Y4HfNi5 (space group No. 123) | MACE-MPA-0 (machine-learned potential) | ΔEf -0.38 eV per atom